At the r2SCAN on HSE06 geometries level, Sc<sub>Zr</sub>-Y<sub>Zr</sub> in monoclinic ZrO<sub>2</sub> [P2<sub>1</sub>/c] (charge -1, spin 1/2, about C1 symmetry, nucleus: Zr with 7 O at 2.06 to 2.29 Å, 4.88 Å from the atom with the most spin) (remark: this charge is never the stable one; the isotropic part lacks core polarization; in a test radical the isotropic part was over 25% off the all-electron value) shows an axial ⁹¹Zr hyperfine coupling b (A∥ = a + 2b) of -0.63 MHz. At the DD-PBE0 on HSE06 geometries level, P on Si's site next to a vacancy of Si in ZrSiO4 [I41/amd] (charge 0, spin 1/2, about Cs symmetry, nucleus: Zr with 8 O at 2.11 to 2.27 Å, 4.83 Å from the atom with the most spin) (remark: the isotropic part lacks core polarization) shows an axial ⁹¹Zr hyperfine coupling b (A∥ = a + 2b) of 0.02 MHz. According to PBEsol on HSE06 geometries, Al on Zr's site next to La on Hf's site in HfZrO4 [Pc] (polar orthorhombic phase, Hf and Zr in alternate (001) planes, charge -1, spin 1/2, about C1 symmetry, nucleus: Zr with 7 O at 2.02 to 2.36 Å, 3.66 Å from the atom with the most spin) (remark: this charge is never the stable one; the isotropic part lacks core polarization) has an axial ⁹¹Zr hyperfine coupling b (A∥ = a + 2b) of -1.43 MHz.